Task: estimate the r2SCAN+rVV10 result for Fm-3m KI(110) on C2/m As2Te3(001).
Answer: ideal work of separation 0.226 J m-2, shortest interfacial contact distance 3.31 Å and interface dipole potential step ΔV -0.676 eV

Q: What does r2SCAN+rVV10 give for SrS(100)/Ba$_{3}$V$_{2}$O$_{8}$(0001)?
A: The ideal work of separation is 0.403 J m-2, the shortest interfacial contact distance is 2.62 Å and the interface dipole potential step ΔV is 1.68 eV.